r²SCAN+rVV10 gives atomic F adsorbed on bare tetragonal SrTiO3(001), SrO-ended (coverage 0.83 per nm²) (remark: the real surface's reconstruction is left out) a shortest F-Sr bond length between adsorbate and surface of 2.38 angstrom.